When Si substituting for Hf at the 180° domain wall on (010) in ferroelectric orthorhombic (Pca2_1) Hf$_{0.5}$Zr$_{0.5}$O$_{2}$ (with the tetragonal pattern reversed and the polar layers in register, which is locally Pbca, cations ordered in planes that alternate along c, at +1% biaxial strain across the polar axis, charge 0, defect at (0, 0, 0) of the non-polar parent's cell, one defect per 53 Å² of wall) is calculated with PBEsol on r²SCAN+rVV10 geometries (remark: not checked against measurements), the binding energy to the wall (positive if they attract) is -0.028 eV and the size of its energy difference between the two domains is 0.000 eV.